Simulation summary

## orthorhombic Ag1 Mo3 Nb1 Ta1 (Cmm2, No. 35)
HSE03 results
density of electronic states g(E) within roughly 0.2 eV on either side of the Fermi level: 0.684 states/eV per atom

## rhombohedral As1 P1 Pb1 Zn1 (R3m, No. 160)
PBEsol results
density of electronic states g(E) within roughly 0.2 eV on either side of the Fermi level: 0.096 states/eV per atom
arithmetic mean of the Voigt and Reuss shear moduli: 26.04 GPa
VRH Young's modulus: 67.80 GPa
C11: 104.2 GPa
C12: 40.66 GPa
C13: 28.83 GPa